Calculated properties

ordered Na0.25Li2.75P [#221], temperature: 1000 by PET-MAD corrected by r²SCAN+rVV10, by classical dynamics at 300 K -> linear thermal expansivity at 300 K by molecular dynamics using an interatomic potential corrected by density functional theory 41.4 10⁻⁶/K
AgB2LaNa2O6 [#14], temperature: 800 by PET-MAD corrected by r²SCAN, by classical dynamics at 300 K -> linear thermal expansivity at 300 K by molecular dynamics using an interatomic potential corrected by density functional theory 18.8 10⁻⁶/K